| Formula | System | Functional | Remark | Result |
|---|---|---|---|---|
| free-standing (101) slab of tetragonal (P42/nmc) ZrO2 with 5 cation layers | indexed with a = 3.6 Å, b = 3.6 Å, c = 5.2 Å, 2 × (O → NH) per 45 Å² on each surface | r²SCAN+rVV10 | not checked against measurements | surface formation energy (mean of both faces, relative to the crystal and free NH3 and H2O at 0 K) 2.18 J/m2; formation energy relative to bulk monoclinic P21/c and gas-phase NH3 and H2O at 0 K 680.0 meV per cation; energy of the parent bulk crystal relative to the bulk monoclinic (P21/c) phase 60.9 meV per cation; substitution energy relative to the clean slab, per O replaced by NH, with NH3 as reactant and H2O as by-product (negative if exothermic) 1.022 eV |
| a free-standing (110) film of 8 cation layers cut from polar orthorhombic (Pca21) Hf0.5Zr0.5O2 | polar axis c, Hf and Zr in alternate planes, with 1 × (O replaced by NH) on each face per 37 Å² cell | r²SCAN+rVV10 | not checked against measurements | surface formation energy (mean of both faces, relative to the crystal and free NH3 and H2O at 0 K) 2.46 J/m2; formation energy relative to bulk monoclinic P21/c and gas-phase NH3 and H2O at 0 K 747.4 meV per cation; energy of the parent bulk crystal relative to the bulk monoclinic (P21/c) phase 39.3 meV per cation; substitution energy relative to the clean slab, per O replaced by NH, with NH3 as reactant and H2O as by-product (negative if exothermic) 1.155 eV |
| a free-standing (110) film of 6 cation layers cut from tetragonal (P42/nmc) HfO2 | indexed on a 3.6 × 3.6 × 5.2 Å cell, with 2 H2O taken up on each face per 26 Å² cell | LDA on r²SCAN+rVV10 geometries | the same calculation in r2SCAN+rVV10 missed its lab check; it may have no barrier to the lower form; only metastable | surface formation energy (mean of both faces, relative to the crystal and free H2O at 0 K) -0.68 J/m2 |